According to r²SCAN+rVV10, TaHgBa<sub>2</sub>O<sub>6</sub> (No. 148) has a formation energy per atom of -2.52 eV/atom.

According to HSE06 hybrid DFT, InMgAsSe (No. 156) has a computed smallest direct band-gap energy E<sub>g</sub>,dir of 1.33 eV, a calculated density of 4.39 g/cm³ and a ΔE vs. competing phases of 60 meV atom⁻¹.

According to r2SCAN meta-GGA, NiTbGeH<sub>2</sub> (No. 194) has an electrical resistivity at 300 K of 14.4 micro-ohm cm.

According to r2SCAN meta-GGA, Ca4ZnGa3 (Pmm2) has a net magnetic moment μ of 0.00 μ_B/atom.

According to r²SCAN+rVV10, In<sub>3</sub>Se<sub>2</sub>S<sub>2</sub> (No. 166) has a polarization contrast in reflectance at 555 nm of 2 points.

According to r2SCAN meta-GGA, Al<sub>2</sub>NiSc (No. 63) has a formation energy per atom of -0.69 eV/atom.

According to strained cells' levels (r²SCAN, without spin-orbit coupling), AuCa<sub>2</sub>P (No. 11) (temperature: 600, bands: hse06, carriers: electrons, doping: 19) has a deformation potential constant E<sub>1</sub> for electrons of 2.2 eV.

According to r2SCAN meta-GGA, SnTi<sub>6</sub>Pb<sub>2</sub>Sr<sub>3</sub>O<sub>18</sub> (No. 8) has an incompressibility of 68 GPa.